Simulation summary

crystal  symmetry  case  functional  remark  result
NaNiO2  Pna2_1, #33  -  HSE06  -  calculated VBM–CBM gap 3.4 eV
MgPdTe  F-43m, #216  start: HSE06  G0W0 from HSE06 with spin-orbit coupling  -  energy margin of the class assignment at the G0W0 level 0.59 eV; E_inv (G0W0, negative for inverted bands) -1.43 eV; persistent inversion energy in the single-shot GW approximation -0.59 eV
MnCoGe2  P2_1/m, #11  -  r²SCAN  the magnetic order is undecided  maximum magnetic moment on an individual atom 3.77 Bohr magnetons; saturation magnetisation μ_0M_s 0.00 T; magnitude of the spin polarization at the Fermi level 0.00 %; E(lowest non-FM order) − E(FM) -4 meV per magnetic atom
MgVSiO4  Imma, #74  double counting: following, kelvin: 600  r2SCAN+DMFT at 600 K  -  magnetic-ion contribution to the states at the poorer edge of the DMFT gap (0 if there is no gap or a wide band sets it) 90 %